{"compound": "HIOSr", "space_group": "#186", "system": "S dopant on an I site (SI), site fraction 1/8", "method": "LDA", "remark": "doubtful: the moment doesn't fit the electron count, so bands are partly filled on this k-mesh", "total magnetic moment per cell [Bohr magnetons]": 0.899, "maximum local spin moment [Bohr magnetons]": 0.635}
{"compound": "F8LiNaY2", "space_group": "#63", "system": "O dopant on a F site (OF) (next to 1 Na and 2 Y), site fraction 1/16", "method": "PBEsol", "total magnetic moment per cell [Bohr magnetons]": 1, "maximum local spin moment [Bohr magnetons]": 0.774}
{"compound": "CaF6Mn", "space_group": "#148", "system": "Sn dopant on a Ca site (SnCa), site fraction 1/4", "method": "LDA", "total magnetic moment per cell [Bohr magnetons]": 14, "maximum local spin moment [Bohr magnetons]": 3.242}
{"compound": "monoclinic O4SiSr2", "system": "Mg dopant on a Si site (MgSi), site fraction 1/4", "method": "r2SCAN+D3(BJ)-ATM", "total magnetic moment per cell [Bohr magnetons]": 2, "maximum local spin moment [Bohr magnetons]": 0.608}
{"compound": "AuLi7N2", "space_group": "#65", "system": "Si dopant on a N site (SiN), site fraction 1/12", "method": "PBEsol", "remark": "doubtful", "total magnetic moment per cell [Bohr magnetons]": 0.363, "maximum local spin moment [Bohr magnetons]": 0.032}
{"compound": "CoGeTe", "space_group": "Pbca", "system": "neutral Ge vacancy, 24-atom cell", "method": "PBEsol", "remark": "doubtful: the moment doesn't fit the electron count, so bands are partly filled on this k-mesh", "total magnetic moment per cell [Bohr magnetons]": 1.675, "maximum local spin moment [Bohr magnetons]": 0.675}
{"compound": "ordered SnS0.75Se1.25", "space_group": "#156", "system": "P dopant on a Se site (PSe) (site 2 of 5), site fraction 1/15", "method": "TASK", "total magnetic moment per cell [Bohr magnetons]": 1, "maximum local spin moment [Bohr magnetons]": 0.330}
{"compound": "chalcopyrite CuGaS2", "system": "Fe dopant on a Cu site (FeCu), site fraction 1/8", "method": "PBEsol", "total magnetic moment per cell [Bohr magnetons]": 3, "maximum local spin moment [Bohr magnetons]": 2.444}
{"compound": "CdSnZn2Te4", "space_group": "I-4", "system": "Ga substituting for Cd, 1 in 4", "method": "HSE06", "remark": "doubtful", "total magnetic moment per cell [Bohr magnetons]": 0.500, "maximum local spin moment [Bohr magnetons]": 0.125}
{"compound": "orthorhombic CuGeO3", "system": "Ga dopant on a Cu site (GaCu), site fraction 1/6", "method": "r2SCAN", "remark": "not the ground state", "total magnetic moment per cell [Bohr magnetons]": 4.002, "maximum local spin moment [Bohr magnetons]": 0.637}
{"compound": "Cu2HgSnTe4", "space_group": "#121", "system": "W dopant on a Sn site (WSn), site fraction 1/4", "method": "HSE06", "remark": "doubtful", "total magnetic moment per cell [Bohr magnetons]": 0.251, "maximum local spin moment [Bohr magnetons]": 0.396}
{"compound": "PtSe6Sn2", "space_group": "#162", "system": "P dopant on a Se site (PSe), site fraction 1/18", "method": "rVV10", "remark": "doubtful", "total magnetic moment per cell [Bohr magnetons]": 0.168, "maximum local spin moment [Bohr magnetons]": 0.026}
{"compound": "Tl3TaS3Se", "space_group": "R3m", "system": "Hg substituting for Tl, 1 in 12", "method": "r2SCAN", "total magnetic moment per cell [Bohr magnetons]": 1, "maximum local spin moment [Bohr magnetons]": 0.292}
{"compound": "KO3Ta", "space_group": "#221", "system": "W dopant on a Ta site (WTa), site fraction 1/8", "method": "PBEsol", "remark": "doubtful", "total magnetic moment per cell [Bohr magnetons]": 0.324, "maximum local spin moment [Bohr magnetons]": 0.045}
{"compound": "GeSi11", "space_group": "#42", "system": "In dopant on a Si site (InSi) (site 6 of 8), site fraction 1/33", "method": "r2SCAN", "remark": "doubtful", "total magnetic moment per cell [Bohr magnetons]": 0.147, "maximum local spin moment [Bohr magnetons]": 0.013}
{"compound": "CsNaSe", "space_group": "#129", "system": "neutral interstitial H (H_i), supercell of 24 atoms", "method": "vdW-DF-cx", "total magnetic moment per cell [Bohr magnetons]": 1, "maximum local spin moment [Bohr magnetons]": 0.189}
{"compound": "BaBr5CsLi2", "space_group": "#123", "system": "S dopant on a Br site (SBr) (6-fold site), site fraction 1/20", "method": "r2SCAN", "total magnetic moment per cell [Bohr magnetons]": 1, "maximum local spin moment [Bohr magnetons]": 0.627}
{"compound": "Cd5ZnS5Te", "space_group": "P3m1", "system": "Tl substituting for Cd (site 3 of 5), 1 in 20", "method": "HSE06", "remark": "doubtful", "total magnetic moment per cell [Bohr magnetons]": 0.500, "maximum local spin moment [Bohr magnetons]": 0.131}
{"compound": "Cl4HgTi2", "space_group": "#2", "system": "Se dopant on a Cl site (SeCl) (site 2 of 2), site fraction 1/16", "method": "HISS", "total magnetic moment per cell [Bohr magnetons]": 1, "maximum local spin moment [Bohr magnetons]": 1.474}
{"compound": "hexagonal InO3Y", "space_group": "#185", "system": "Mo dopant on an In site (MoIn), site fraction 1/6", "method": "r2SCAN", "total magnetic moment per cell [Bohr magnetons]": 1}
{"compound": "Cs2H6LiMn", "space_group": "#147", "system": "neutral interstitial He (He_i), supercell of 30 atoms", "method": "LAK", "total magnetic moment per cell [Bohr magnetons]": 6, "maximum local spin moment [Bohr magnetons]": 2.102}
{"compound": "wadsleyite (Mg2SiO4)", "space_group": "Imma", "system": "Sb substituting for Si, 1 in 4", "method": "r2SCAN+D3(BJ)-ATM", "total magnetic moment per cell [Bohr magnetons]": 1, "maximum local spin moment [Bohr magnetons]": 0.213}
{"compound": "InSiTe3", "space_group": "#162", "system": "Rh dopant on a Si site (RhSi), site fraction 1/6", "method": "LDA", "remark": "doubtful", "total magnetic moment per cell [Bohr magnetons]": 0.001, "maximum local spin moment [Bohr magnetons]": 0.000}
{"compound": "GeSi4", "space_group": "I-4m2", "system": "neutral Si vacancy (site 2 of 5), 50-atom cell", "method": "TPSS", "total magnetic moment per cell [Bohr magnetons]": 2, "maximum local spin moment [Bohr magnetons]": 0.128}
{"compound": "At2Cl2Cs2Sn", "space_group": "#139", "system": "Ga dopant on a Sn site (GaSn), site fraction 1/5", "method": "B1WC", "remark": "doubtful", "total magnetic moment per cell [Bohr magnetons]": 1, "maximum local spin moment [Bohr magnetons]": 0.290}
{"compound": "O7P2Si", "space_group": "#14", "system": "Ga dopant on a Si site (GaSi), site fraction 1/4", "method": "r2SCAN", "total magnetic moment per cell [Bohr magnetons]": 0.928, "maximum local spin moment [Bohr magnetons]": 0.075}
{"compound": "wurtz-kesterite CoLi2S4Sn", "system": "Zn dopant on a Li site (ZnLi) (site 2 of 2), site fraction 1/8", "method": "r2SCAN", "total magnetic moment per cell [Bohr magnetons]": 11, "maximum local spin moment [Bohr magnetons]": 2.381}
{"compound": "ordered Cd0.5Zn0.5I2", "space_group": "#115", "system": "Cu dopant on a Zn site (CuZn), site fraction 1/4", "method": "rVV10", "remark": "doubtful", "total magnetic moment per cell [Bohr magnetons]": 0.331, "maximum local spin moment [Bohr magnetons]": 0.101}
{"compound": "BeZn3Se4", "space_group": "R3m", "system": "Sb substituting for Se (site 4 of 4), 1 in 16", "method": "LDA (VWN)", "remark": "doubtful: the moment doesn't fit the electron count, so bands are partly filled on this k-mesh", "total magnetic moment per cell [Bohr magnetons]": 0.555, "maximum local spin moment [Bohr magnetons]": 0.124}
{"compound": "wurtzite MgTe", "space_group": "P63mc", "system": "As substituting for Mg, 1 in 18", "method": "EV93", "total magnetic moment per cell [Bohr magnetons]": 0.993, "maximum local spin moment [Bohr magnetons]": 0.338}
{"compound": "S3Ti", "space_group": "#11", "system": "Al dopant on a S site (AlS) (site 2 of 3), site fraction 1/24", "method": "rVV10", "remark": "doubtful: the moment doesn't fit the electron count, so bands are partly filled on this k-mesh", "total magnetic moment per cell [Bohr magnetons]": 0.803, "maximum local spin moment [Bohr magnetons]": 0.181}
{"compound": "F5FeH2K2O", "space_group": "#15", "system": "Ca dopant on a K site (CaK), site fraction 1/8", "method": "r2SCAN+rVV10", "total magnetic moment per cell [Bohr magnetons]": 19, "maximum local spin moment [Bohr magnetons]": 4.058}